[PBEsol at r2SCAN's lattice] corundum (Al₂O₃), point defect C_{Al}, charge +1, C3 symmetry, local vibrational mode: the highest of 2, 2-fold degenerate (remark: its lab check passed, but had no case like this): harmonic wavenumber = 1390 cm-1
[DD-PBE0 on HSE06 geometries] InGaZnO4 (space group P2/m), Mg on Zn's site next to interstitial O, Ga and Zn ordered in rows, charge +1, spin 1/2, about Cs symmetry, nucleus: Ga with 5 O at 1.87 to 2.14 Å, 4.49 Å from the atom with the most spin, mean of 2 alike: quadrupole coupling eQVzz/h of ⁶⁹Ga = -9.83 MHz, net spin on the atom (in its Voronoi cell) = 0.000 electrons
[transition-state theory on rev-vdW-DF2//r2SCAN+rVV10] Ge(001)-(2×1):H, reaction PH3(g) + H* → PH2* + H2(g) (exchange with a surface group; the two bonds swap partners) at a surface Ge atom, 2.56 nm² supercell (remark: not checked against measurements): log10 of the rate of crossing the barrier in s⁻¹ (from the gas at 1 Torr, per free site, 300 °C) = -11.9, log10 of the rate of crossing the barrier in s⁻¹ (from the gas at 1 Torr, per free site, 400 °C) = -9.7, log10 of the rate of crossing the barrier in s⁻¹ (from the gas at 1 Torr, per free site, 500 °C) = -8.0, log10 of the rate constant of crossing the barrier in s⁻¹ (from the adsorbed state, 300 °C) = -4.0
[PBEsol ΔSCF on r2SCAN+rVV10 geometries] (2×2)-O/Ru(0001) (0.25 ML, hcp hollow), O atom (bonded to Ru, and to 2 Ru of the surface) of intact adsorbed RuO4, at a coverage of 0.99/nm² (remark: not checked against measurements; partly dissociated, with a bond stretched by over 18%; at best metastable, as a reacted form is lower): core-level O 1s binding-energy shift (relative to O bonded to Ru in gaseous RuO4, after adding the adsorbate-free surface's work function) = -3.83 eV
[r2SCAN+rVV10] Si(001)-(2×1):H, reaction BH3(g) + H* → BH2* + H2(g) (exchange with a surface group; the two bonds swap partners) at a surface Ge atom next to Si, 2.36 nm² supercell (remark: not checked against measurements): reaction energy (from the separated reactants to the separated products) = -0.14 eV
[ωB97M-V/SMD//B3LYP-D4] aqueous Si(OH)₃-OSi(OH)₃ + HF₂⁻ reaction (Si–O cleavage, SiO₂ cluster model), microsolvated by 6 extra waters, 1 mol/L etchant, associative route (remark: this method missed its lab check): gas-phase electronic part of the Gibbs energy barrier at 25 °C = -73.5 kJ/mol, continuum solvation part of the Gibbs energy barrier at 25 °C = 40.4 kJ/mol, zero-point part of the Gibbs energy barrier at 25 °C = 15.2 kJ/mol, thermal enthalpy part of the Gibbs energy barrier at 25 °C = -5.6 kJ/mol, entropic (-TΔS) part of the Gibbs energy barrier at 25 °C = 68.5 kJ/mol
[optB88-vdW//rev-vdW-DF2] AlHCl₂* dissociation to AlHCl* + Cl* at the (110) surface of molybdenum (remark: this method puts whole depositions too far uphill): reaction energy (each species adsorbed separately) = -0.66 eV
[r2SCAN on r2SCAN+rVV10 geometries] α-cristobalite SiO₂(101) slab with single (Q3) silanols at a coverage of 4.9 nm⁻², N atom (in C4H12NOSi; bonded to 2 C and Si; accepting an H bond from O) of the adsorbed product of the step O-SiH2(NEt2)* + N2O → O-SiH(NEt2)(OH)* + N2 (earlier: SiH2(NEt2)2 binds at O-H and loses NEt2 as HNEt2), at a coverage of 0.61/nm² (remark: the product may have lower forms): Bader charge of N (ground state) = -1.54 e, Bader charge of N (with the core hole, counting its charge) = -1.32 e, adsorbate's gain of Bader electrons with the core hole (which overstates the charge transfer) = 0.11